First-principles data

Task: estimate the HSE06+rVV10 on r²SCAN+rVV10 geometries result for Li/1T-SnS2 monolayer with one upper-face S monovacancy (one Li atom, no substrate) (remark: the same calculation in r2SCAN+rVV10 missed its lab check).
Answer: binding energy (at its deepest site, against the free atom, positive if bound) 3.18 eV, energy relative to the free atom (at the transition state for passing through) -1.06 eV, energy relative to an adatom on the pristine sheet (at its deepest site) -0.54 eV and energy relative to an adatom on the pristine sheet (at the transition state for passing through) 1.58 eV

Task: estimate the PBEsol on rescaled r²SCAN geometries result for the substitutional-interstitial Zn-O pair (Zn on the Cu site) in cubic Cu (space group Fm-3m, No. 225) (108-site supercell, 3.16 Å apart, sharing 3 host neighbours, O beside 6 Cu) (remark: not checked against measurements).
Answer: binding energy (positive if they attract) 0.014 eV

Q: What does r²SCAN+rVV10 give for one Sn atom on free-standing monolayer 1H-WS2 with a vacancy of one W and three of its S neighbours (cut from the upper face) (remark: this method missed its lab check)?
A: The binding energy (at its deepest site, against the free atom, positive if bound) is 3.23 eV, the energy relative to the free atom (at the transition state for passing through) is -2.36 eV, the energy relative to bulk Sn (at its deepest site) is 0.16 eV, the energy relative to bulk Sn (at the transition state for passing through) is 1.03 eV, the energy relative to an adatom on the pristine sheet (at its deepest site) is -2.22 eV and the energy relative to an adatom on the pristine sheet (at the transition state for passing through) is -1.34 eV.

Task: estimate the HSE06+rVV10 on r²SCAN+rVV10 geometries result for one Mn atom on suspended graphene bearing a triple-vacancy defect (remark: the same calculation in r2SCAN+rVV10 missed its lab check).
Answer: binding energy (at its deepest site, against the free atom, positive if bound) 5.34 eV and energy relative to an adatom on the pristine sheet (at its deepest site) -5.31 eV

Q: What does HSE06+rVV10 on r²SCAN+rVV10 geometries give for one Mo atom on free-standing monolayer 1T-TiS2 with one S vacancy in the upper face (remark: the same calculation in r2SCAN+rVV10 missed its lab check)?
A: The binding energy (at its deepest site, against the free atom, positive if bound) is 4.01 eV, the energy relative to the free atom (at the transition state for passing through) is -2.36 eV, the energy relative to an adatom on the pristine sheet (at its deepest site) is -0.14 eV and the energy relative to an adatom on the pristine sheet (at the transition state for passing through) is 1.51 eV.

Task: estimate the rev-vdW-DF2 on r²SCAN+rVV10 geometries result for one Cd atom on free-standing graphene with a trivacancy (remark: the same calculation in r2SCAN+rVV10 missed its lab check).
Answer: binding energy (at its deepest site, against the free atom, positive if bound) 0.44 eV, energy relative to the free atom (at the transition state for passing through) -0.45 eV, energy relative to an adatom on the pristine sheet (at its deepest site) -0.30 eV and energy relative to an adatom on the pristine sheet (at the transition state for passing through) -0.31 eV

Task: estimate the RPBE on rescaled r²SCAN geometries result for a pair of nitrogen and oxygen interstitials in cubic Al (space group Fm-3m, No. 225) (108-site supercell, 2.75 Å apart, sharing 1 host neighbour, N beside 4 Al, O beside 4 Al) (remark: not checked against measurements; takes r2SCAN's k-mesh correction, which is too large for this functional; the interaction reaches far, so further shells and periodic images may matter).
Answer: binding energy (positive if they attract) 0.318 eV

Task: estimate the rev-vdW-DF2 on r²SCAN+rVV10 geometries result for single Ag atom on freestanding monolayer h-BN with one B vacancy (remark: the same calculation in r2SCAN+rVV10 missed its lab check).
Answer: binding energy (at its deepest site, against the free atom, positive if bound) 3.71 eV, energy relative to the free atom (at the transition state for passing through) -2.55 eV, energy relative to an adatom on the pristine sheet (at its deepest site) -3.54 eV and energy relative to an adatom on the pristine sheet (at the transition state for passing through) -2.37 eV

Task: estimate the rev-vdW-DF2 on r²SCAN+rVV10 geometries result for one Au atom on free-standing graphene with a single C vacancy, at 2% biaxial tension (remark: the same calculation in r2SCAN+rVV10 missed its lab check).
Answer: binding energy (at its deepest site, against the free atom, positive if bound) 3.12 eV, energy relative to the free atom (at the transition state for passing through) -1.04 eV, energy relative to an adatom on the pristine sheet (at its deepest site) -2.72 eV and energy relative to an adatom on the pristine sheet (at the transition state for passing through) -0.64 eV

Task: estimate the rev-vdW-DF2 on r²SCAN+rVV10 geometries result for one Ta atom on suspended single-layer 1T-ZrS2 with a closest-spaced pair of V_S, one per face (remark: the same calculation in r2SCAN+rVV10 missed its lab check; includes a lasting relaxation of the sheet; the empty opening is metastable; a lower state that displaces an atom of the sheet isn't counted).
Answer: binding energy (at its deepest site, against the free atom, positive if bound) 6.34 eV and energy relative to an adatom on the pristine sheet (at its deepest site) -0.26 eV

Task: estimate the HSE06+rVV10 on r²SCAN+rVV10 geometries result for one Sb atom on suspended single-layer 1T-ZrS2 with a closest-spaced pair of V_S, one per face (remark: the same calculation in r2SCAN+rVV10 missed its lab check; may not be converged; the empty opening is metastable).
Answer: binding energy (at its deepest site, against the free atom, positive if bound) 4.27 eV, energy relative to the free atom (at the transition state for passing through) -2.42 eV, energy relative to an adatom on the pristine sheet (at its deepest site) -3.88 eV and energy relative to an adatom on the pristine sheet (at the transition state for passing through) -2.03 eV

Task: estimate the RPBE on rescaled r²SCAN geometries result for the substitutional-interstitial Ti-C pair (Ti on the Al site) in tetragonal Cu-Al compound CuAl2 (space group I4/mcm, No. 140) (θ phase structure, 96-site supercell, 2.01 Å apart, sharing 2 host neighbours, C beside 2 Al and 2 Cu) (remark: not checked against measurements; the interaction reaches far, so further shells and periodic images may matter).
Answer: binding energy (positive if they attract) 0.115 eV

Q: What does RPBE on r²SCAN+rVV10 geometries give for one Ir atom on free-standing pristine monolayer 1H-WS2 (remark: the same calculation in r2SCAN+rVV10 missed its lab check)?
A: The binding energy (at its deepest site, against the free atom, positive if bound) is 2.06 eV and the energy relative to the free atom (at the transition state for passing through) is 2.16 eV.

Q: What does HSE06+rVV10 on r²SCAN+rVV10 geometries give for Sb adatom on free-standing 1H-WS2 monolayer with a WS_6 vacancy, one W removed with all six nearest S (remark: the same calculation in r2SCAN+rVV10 missed its lab check; the empty opening is metastable)?
A: The binding energy (at its deepest site, against the free atom, positive if bound) is 7.37 eV and the energy relative to an adatom on the pristine sheet (at its deepest site) is -7.09 eV.

Task: estimate the r²SCAN+rVV10 result for one Zn atom on free-standing monolayer 1H-MoS2 with Nb in place of one Mo (remark: this method missed its lab check).
Answer: binding energy (at its deepest site, against the free atom, positive if bound) 1.02 eV, energy relative to the free atom (at the transition state for passing through) 4.16 eV, energy relative to bulk Zn (at its deepest site) 0.67 eV, energy relative to bulk Zn (at the transition state for passing through) 5.85 eV, energy relative to an adatom on the pristine sheet (at its deepest site) -0.83 eV and energy relative to an adatom on the pristine sheet (at the transition state for passing through) 4.36 eV

Task: estimate the RPBE on r²SCAN+rVV10 geometries result for a single Ti adatom on free-standing pristine monolayer h-BN under 2% biaxial tensile strain (remark: the same calculation in r2SCAN+rVV10 missed its lab check).
Answer: binding energy (at its deepest site, against the free atom, positive if bound) 0.47 eV and energy relative to the free atom (at the transition state for passing through) 4.11 eV

Task: estimate the RPBE on r²SCAN+rVV10 geometries result for one K atom on free-standing monolayer 1H-MoS2 with two S vacancies, one in each face and as close as they can be (remark: the same calculation in r2SCAN+rVV10 missed its lab check).
Answer: binding energy (at its deepest site, against the free atom, positive if bound) 2.23 eV, energy relative to the free atom (at the transition state for passing through) 5.96 eV, energy relative to an adatom on the pristine sheet (at its deepest site) -1.01 eV and energy relative to an adatom on the pristine sheet (at the transition state for passing through) 7.18 eV

Task: estimate the r²SCAN+rVV10 result for lone vanadium adatom on suspended monolayer graphene with a carbon monovacancy (remark: this method missed its lab check).
Answer: binding energy (at its deepest site, against the free atom, positive if bound) 7.03 eV, energy relative to the free atom (at the transition state for passing through) -3.87 eV, energy relative to bulk V (at its deepest site) -2.12 eV, energy relative to bulk V (at the transition state for passing through) 1.04 eV, energy relative to an adatom on the pristine sheet (at its deepest site) -5.95 eV and energy relative to an adatom on the pristine sheet (at the transition state for passing through) -2.79 eV

Task: estimate the rev-vdW-DF2 on r²SCAN+rVV10 geometries result for one In atom on free-standing graphene with a divacancy rebuilt as three pentagons and three heptagons (remark: the same calculation in r2SCAN+rVV10 missed its lab check).
Answer: binding energy (at its deepest site, against the free atom, positive if bound) 2.19 eV, energy relative to the free atom (at the transition state for passing through) 5.21 eV, energy relative to an adatom on the pristine sheet (at its deepest site) -1.24 eV and energy relative to an adatom on the pristine sheet (at the transition state for passing through) 6.16 eV

Q: What does r²SCAN+rVV10 on rev-vdW-DF2 geometries give for single Ni atom on freestanding 1H-TaS2 monolayer with an S divacancy formed by removing the top and bottom S atoms of one column (remark: this method missed its lab check; noisy, as this method makes the sheet falsely magnetic)?
A: The binding energy (at its deepest site, against the free atom, positive if bound) is 4.81 eV, the energy relative to the free atom (at the transition state for passing through) is -3.99 eV, the energy relative to an adatom on the pristine sheet (at its deepest site) is -0.81 eV and the energy relative to an adatom on the pristine sheet (at the transition state for passing through) is 0.00 eV.

Q: What does RPBE on r²SCAN+rVV10 geometries give for Mg adatom on free-standing 1L 1H-WSe2 with one V_W point defect (remark: the same calculation in r2SCAN+rVV10 missed its lab check)?
A: The binding energy (at its deepest site, against the free atom, positive if bound) is 3.80 eV and the energy relative to an adatom on the pristine sheet (at its deepest site) is -3.85 eV.

Task: estimate the HSE06+rVV10 on r²SCAN+rVV10 geometries result for single K atom on freestanding 1H-WSe2 monolayer with an Se divacancy formed by removing the top and bottom Se atoms of one column (remark: the same calculation in r2SCAN+rVV10 missed its lab check).
Answer: binding energy (at its deepest site, against the free atom, positive if bound) 2.41 eV and energy relative to an adatom on the pristine sheet (at its deepest site) -1.27 eV

Task: estimate the HSE06+rVV10 on r²SCAN+rVV10 geometries result for single Cu atom on freestanding pristine monolayer 1H-WS2 (remark: the same calculation in r2SCAN+rVV10 missed its lab check).
Answer: binding energy (at its deepest site, against the free atom, positive if bound) 0.96 eV and energy relative to the free atom (at the transition state for passing through) 3.66 eV

Q: What does RPBE on r²SCAN+rVV10 geometries give for free-standing defect-free graphene with one Rh adatom, at 4% biaxial tensile strain (remark: the same calculation in r2SCAN+rVV10 missed its lab check)?
A: The binding energy (at its deepest site, against the free atom, positive if bound) is 1.32 eV and the energy relative to the free atom (at the transition state for passing through) is 5.91 eV.